Crystal; System; Functional; Bond length H-Al (at the defect) [Å]; Net spin moment [μB]
sapphire (aluminium oxide); Hf_Al-H_i complex, -1 charge state, C1 symmetry, close to C3; r2SCAN meta-GGA; 1.689; 1